First-principles data

When a foreign Co atom on the (111) crystal face of Cu (copper) (space group Fm3̄m) (Co adsorbed against a close-packed step (type B, triangular microfacet), adatom spacing 7.6 Å along the step, unreconstructed vicinal (332) with 11.7 Å terraces) is calculated with PBEsol (remark: converged only to about 0.04 eV), the change in the work function from the clean surface's is -0.05 eV.
When the gas-phase ion-pair formation e⁻ + Cu(nacnac)(NH3) → Cu(NH3)⁻ (as loosely held pieces) + nacnac⁺ (rearranged) + e⁻ (nacnac: N,N'-dimethyl-2,4-pentanediiminato) is calculated with PBE0-D3(BJ)//ωB97X-D3(BJ) (remark: not checked against measurements), the thermochemical threshold energy at 0 K is 7.12 eV.
When the Mo/o-HfO₂/Mo stack in short circuit ((001)-oriented Pca2_1 film, (110)-oriented metal) (8 cation planes thick, bcc Mo strained to fit the film, abrupt single-domain model, polarization counted from cubic fluorite, with 1/2 O removed and 1/2 N added for each outermost cation at its top interface) is calculated with PBEsol on r2SCAN+rVV10 geometries (remark: not checked against measurements), the difference between the polarities in the two interfaces' mean electron barrier (polarized up minus down) is -0.51 eV and the energy difference between the polarities (polarized up minus down) is 0.02 J/m².
We ran r2SCAN+rVV10 on the band of the Sn-B stretch of BH2 bonded to Si and Sn (one mode per cell) at the reacting site after the step BH3(g) → BH2* + H* (at the two atoms of one dimer (bare Si and bare Sn)) on clean Si(001)-2×1 (2.4 nm² cell) (remark: the product may have lower forms) and found that its mean length of the stretching bonds is 2.204 Å and its Cartesian force constant between the bond's two atoms (along the bond) is 7.6 eV/Å².
We ran RPBE on LiTaO₃ (lithium tantalate) (space group R3c) (LiNbO₃ prototype, isotropic in-plane tensile strain in (0001), out-of-plane dimension relaxed) (remark: not checked against measurements; the structure may change to another form before the highest stress; the functionals may not fail in the same way; in r2SCAN an instability sets in before the peak) and found that its ideal biaxial strength (first peak of the true stress) is 20.5 GPa and its engineering biaxial strain at the peak stress is 20 %.
When an F atom (bonded to C; one of 3 alike) of intact adsorbed CF3COOH on W(110) (clean surface) (adsorption density 0.88 nm⁻²) is calculated with PBEsol ΔSCF on r2SCAN+rVV10 geometries (remark: not checked against measurements), the core-level F 1s binding-energy shift (relative to F bonded to C in gaseous CF3COOH, after adding the adsorbate-free surface's work function) is -1.92 eV.
We ran r2SCAN+rVV10 on a shorted capacitor of polar (Pca21) Hf0.5Zr0.5O2 (001) between Ti(0001) electrodes (8 cation planes thick, ordered alloy, hcp Ti strained to fit the film, abrupt single-domain model, polarization counted from cubic fluorite, planes counted from the interface that the polarization points away from) (remark: not checked against measurements; the film became distorted at an interface) and found that its mean cation Bader charge in cation plane 1 is 2.17 e, its mean cation Bader charge in cation plane 2 is 2.67 e, its mean cation Bader charge in cation plane 3 is 2.67 e, its mean cation Bader charge in cation plane 4 is 2.67 e, its mean cation Bader charge in cation plane 5 is 2.67 e and its mean cation Bader charge in cation plane 6 is 2.63 e.
When the etch step (*N)2(*NH)Si(OH) + HCl(g) → (*N)2(*NH)SiCl + H2O(g) (HCl replacing OH) on (0001) face of beta-Si₃N₄ carrying 6.0 NH₂ and 6.0 NH groups per square nanometer (cell area 1.50 nm²) is calculated with HSE06-D3(BJ)//r2SCAN+rVV10 with a ωB97M-V cluster correction (remark: not checked against measurements; a proton is already shared or passed in the adsorbed state), the adsorption energy before reaction (negative if bound) is -0.89 eV.